## initially bare rutile TiO2(110), after replacing 1.7 O per nm² by S, 1.15 nm² supercell
r2SCAN+rVV10 results
remark: sensitive to the slab's thickness
mean atoms-in-molecules (AIM) charge by Bader partitioning for added S with Ti coordination number 3: -0.93 e
d(S-Ti), mean for added S bonded to 3 Ti: 2.443 Å